## Y2SnSe4 [Cmcm]
r2SCAN+rVV10 shifted to the HSE06 gap results
computed optical absorption onset relative to Eg: 0.57 eV
E_onset (direct absorption, α = 10/μm): 2.85 eV
α_dir(589 nm): 1.0 per μm
theoretical maximum power conversion efficiency of a 0.5 μm thick solar cell from direct absorption: 13.2 %

## BiCrPaO6 [P-31c]
r2SCAN shifted to the HSE06 gap results
computed optical absorption onset relative to Eg: 0.10 eV
E_onset (direct absorption, α = 10/μm): 1.78 eV
α_dir(589 nm): 0.81 per μm
theoretical maximum power conversion efficiency of a 0.5 μm thick solar cell from direct absorption: 24.8 %

## Cr5GaS8 [Cm, #8]
r2SCAN shifted to the HSE06 gap results
computed optical absorption onset relative to Eg: 0.35 eV
E_onset (direct absorption, α = 10/μm): 2.52 eV
α_dir(589 nm): 0.00 per μm
theoretical maximum power conversion efficiency of a 0.5 μm thick solar cell from direct absorption: 13.6 %

## HgPb2S2I2 [C2/m, #12]
r2SCAN shifted to the HSE06 gap + spin-orbit coupling results
computed optical absorption onset relative to Eg: 0.09 eV
E_onset (direct absorption, α = 10/μm): 2.79 eV
α_dir(589 nm): 0.00 per μm
theoretical maximum power conversion efficiency of a 0.5 μm thick solar cell from direct absorption: 10.6 %

## MnInIBr2 [P21/m]
r2SCAN+U+rVV10 shifted to the HSE06 gap results
computed optical absorption onset relative to Eg: 0.67 eV
E_onset (direct absorption, α = 10/μm): 2.98 eV
α_dir(589 nm): 0.00 per μm
theoretical maximum power conversion efficiency of a 0.5 μm thick solar cell from direct absorption: 4.5 %

## LaSe2F [P-1, #2]
r2SCAN shifted to the HSE06 gap results
computed optical absorption onset relative to Eg: 0.38 eV
E_onset (direct absorption, α = 10/μm): 3.23 eV
α_dir(589 nm): 0.41 per μm
theoretical maximum power conversion efficiency of a 0.5 μm thick solar cell from direct absorption: 15.9 %

## K2PbCu(NO2)6 (potassium lead copper hexanitrite) [Fmmm, #69]
r2SCAN shifted to the HSE06 gap results
computed optical absorption onset relative to Eg: 0.16 eV
E_onset (direct absorption, α = 10/μm): 3.42 eV
α_dir(589 nm): 0.00 per μm
theoretical maximum power conversion efficiency of a 0.5 μm thick solar cell from direct absorption: 12.3 %

## C17H14AgClN2O5 [P21/m, #11]
r2SCAN+rVV10 shifted to the HSE06 gap results
computed optical absorption onset relative to Eg: 0.10 eV
E_onset (direct absorption, α = 10/μm): 3.50 eV
α_dir(589 nm): 0.00 per μm
theoretical maximum power conversion efficiency of a 0.5 μm thick solar cell from direct absorption: 7.4 %

## CdPuO6H2 [P1, #1]
r2SCAN shifted to the HSE06 gap results
computed optical absorption onset relative to Eg: 0.01 eV
E_onset (direct absorption, α = 10/μm): 3.52 eV
α_dir(589 nm): 0.00 per μm
theoretical maximum power conversion efficiency of a 0.5 μm thick solar cell from direct absorption: 10.6 %

## PuFr2O5 [P4/mmm, #123]
r2SCAN+rVV10 shifted to the HSE06 gap results
computed optical absorption onset relative to Eg: 0.09 eV
E_onset (direct absorption, α = 10/μm): 3.37 eV
α_dir(589 nm): 0.00 per μm
theoretical maximum power conversion efficiency of a 0.5 μm thick solar cell from direct absorption: 9.1 %

## Fr2AuCl4 [P4/mmm]
r2SCAN+rVV10 shifted to the HSE06 gap results
computed optical absorption onset relative to Eg: 0.02 eV
E_onset (direct absorption, α = 10/μm): 1.82 eV
α_dir(589 nm): 0.00 per μm
theoretical maximum power conversion efficiency of a 0.5 μm thick solar cell from direct absorption: 4.4 %

## InTlLi2Te4 [I-4, #82]
r2SCAN+rVV10 shifted to the HSE06 gap results
computed optical absorption onset relative to Eg: 0.10 eV
E_onset (direct absorption, α = 10/μm): 2.15 eV
α_dir(589 nm): 8.1 per μm
theoretical maximum power conversion efficiency of a 0.5 μm thick solar cell from direct absorption: 26.0 %

## PbO (plumbous oxide) [Cmcm, #63]
r2SCAN+rVV10 shifted to the HSE06 gap results
computed optical absorption onset relative to Eg: 0.26 eV
E_onset (direct absorption, α = 10/μm): 3.13 eV
α_dir(589 nm): 0.00 per μm
theoretical maximum power conversion efficiency of a 0.5 μm thick solar cell from direct absorption: 12.5 %

## Ti2Ba5As6 [Pbam, #55]
r2SCAN+rVV10 shifted to the HSE06 gap results
computed optical absorption onset relative to Eg: 0.47 eV
E_onset (direct absorption, α = 10/μm): 1.56 eV
α_dir(589 nm): 19 per μm
theoretical maximum power conversion efficiency of a 0.5 μm thick solar cell from direct absorption: 18.1 %

## CdLiF4 [P-1, #2]
r2SCAN shifted to the HSE06 gap results
computed optical absorption onset relative to Eg: 0.08 eV
E_onset (direct absorption, α = 10/μm): 2.94 eV
α_dir(589 nm): 0.00 per μm
theoretical maximum power conversion efficiency of a 0.5 μm thick solar cell from direct absorption: 6.0 %

## HgTlPF6 [Cm, #8]
r2SCAN shifted to the HSE06 gap + spin-orbit coupling results
computed optical absorption onset relative to Eg: 0.89 eV
E_onset (direct absorption, α = 10/μm): 3.41 eV
α_dir(589 nm): 0.00 per μm
theoretical maximum power conversion efficiency of a 0.5 μm thick solar cell from direct absorption: 1.3 %

## Bi2Ag3KRb2 [R-3m, #166]
r2SCAN shifted to the HSE06 gap + spin-orbit coupling results
computed optical absorption onset relative to Eg: 0.23 eV
E_onset (direct absorption, α = 10/μm): 1.97 eV
α_dir(589 nm): 20 per μm
theoretical maximum power conversion efficiency of a 0.5 μm thick solar cell from direct absorption: 25.3 %

## SnAg3Y3S8 [R-3m, #166]
r2SCAN shifted to the HSE06 gap results
computed optical absorption onset relative to Eg: 0.79 eV
E_onset (direct absorption, α = 10/μm): 3.47 eV
α_dir(589 nm): 1.7 per μm
theoretical maximum power conversion efficiency of a 0.5 μm thick solar cell from direct absorption: 12.3 %

## FeCu2OCl2 [Cmc21, #36]
r2SCAN+U shifted to the HSE06 gap results
computed optical absorption onset relative to Eg: 0.39 eV
E_onset (direct absorption, α = 10/μm): 3.98 eV
α_dir(589 nm): 0.00 per μm
theoretical maximum power conversion efficiency of a 0.5 μm thick solar cell from direct absorption: 5.5 %

## CuAgSO4 [I-4, #82]
r2SCAN shifted to the HSE06 gap results
computed optical absorption onset relative to Eg: 1.06 eV
E_onset (direct absorption, α = 10/μm): 5.25 eV
α_dir(589 nm): 0.00 per μm
theoretical maximum power conversion efficiency of a 0.5 μm thick solar cell from direct absorption: 4.0 %

## NpAc2K3Se6 [C2/m, #12]
r2SCAN+rVV10 shifted to the HSE06 gap results
computed optical absorption onset relative to Eg: 0.28 eV
E_onset (direct absorption, α = 10/μm): 4.27 eV
α_dir(589 nm): 0.00 per μm
theoretical maximum power conversion efficiency of a 0.5 μm thick solar cell from direct absorption: 8.6 %

## IrCa2Li3O6 [C2/m, #12]
r2SCAN shifted to the HSE06 gap results
computed optical absorption onset relative to Eg: 0.07 eV
E_onset (direct absorption, α = 10/μm): 1.84 eV
α_dir(589 nm): 11 per μm
theoretical maximum power conversion efficiency of a 0.5 μm thick solar cell from direct absorption: 11.7 %

## TlAgHfS3 [P21/m]
r2SCAN shifted to the HSE06 gap results
computed optical absorption onset relative to Eg: 0.37 eV
E_onset (direct absorption, α = 10/μm): 3.07 eV
α_dir(589 nm): 0.045 per μm
theoretical maximum power conversion efficiency of a 0.5 μm thick solar cell from direct absorption: 13.4 %

## C10H12Cl2CuN4O2 [P-1, #2]
r2SCAN+rVV10 shifted to the HSE06 gap results
computed optical absorption onset relative to Eg: 0.05 eV
E_onset (direct absorption, α = 10/μm): 3.22 eV
α_dir(589 nm): 0.00 per μm
theoretical maximum power conversion efficiency of a 0.5 μm thick solar cell from direct absorption: 11.4 %

## InKSe2 [C2/c, #15]
r2SCAN+rVV10 shifted to the HSE06 gap results
computed optical absorption onset relative to Eg: 0.05 eV
E_onset (direct absorption, α = 10/μm): 3.39 eV
α_dir(589 nm): 0.00 per μm
theoretical maximum power conversion efficiency of a 0.5 μm thick solar cell from direct absorption: 10.5 %

## Bi2Mg4FrSb [P4/mmm, #123]
r2SCAN shifted to the HSE06 gap + spin-orbit coupling results
computed optical absorption onset relative to Eg: 0.41 eV
E_onset (direct absorption, α = 10/μm): 2.18 eV
α_dir(589 nm): 7.7 per μm
theoretical maximum power conversion efficiency of a 0.5 μm thick solar cell from direct absorption: 21.4 %

## IrFeLi3O5 [P-1, #2]
r2SCAN+U shifted to the HSE06 gap results
computed optical absorption onset relative to Eg: 0.02 eV
E_onset (direct absorption, α = 10/μm): 2.03 eV
α_dir(589 nm): 3.7 per μm
theoretical maximum power conversion efficiency of a 0.5 μm thick solar cell from direct absorption: 25.9 %

## C15H14N2OSe [P-1]
r2SCAN+rVV10 shifted to the HSE06 gap results
computed optical absorption onset relative to Eg: 0.08 eV
E_onset (direct absorption, α = 10/μm): 2.66 eV
α_dir(589 nm): 0.00 per μm
theoretical maximum power conversion efficiency of a 0.5 μm thick solar cell from direct absorption: 9.2 %

## VTi2Te4 [Cm, #8]
r2SCAN shifted to the HSE06 gap results
computed optical absorption onset relative to Eg: 0.21 eV
E_onset (direct absorption, α = 10/μm): 0.77 eV
α_dir(589 nm): 36 per μm
theoretical maximum power conversion efficiency of a 0.5 μm thick solar cell from direct absorption: 11.1 %

## Hg2PbF8 [I-42m, #121]
r2SCAN shifted to the HSE06 gap results
computed optical absorption onset relative to Eg: 0.88 eV
E_onset (direct absorption, α = 10/μm): 3.62 eV
α_dir(589 nm): 0.00 per μm
theoretical maximum power conversion efficiency of a 0.5 μm thick solar cell from direct absorption: 4.4 %

## ZrS2 [C2/m]
r2SCAN shifted to the HSE06 gap results
computed optical absorption onset relative to Eg: 0.21 eV
E_onset (direct absorption, α = 10/μm): 2.42 eV
α_dir(589 nm): 2.6 per μm
theoretical maximum power conversion efficiency of a 0.5 μm thick solar cell from direct absorption: 20.0 %

## As2Te2S [P-1, #2]
r2SCAN+rVV10 shifted to the HSE06 gap results
computed optical absorption onset relative to Eg: 0.25 eV
E_onset (direct absorption, α = 10/μm): 2.11 eV
α_dir(589 nm): 10 per μm
theoretical maximum power conversion efficiency of a 0.5 μm thick solar cell from direct absorption: 21.1 %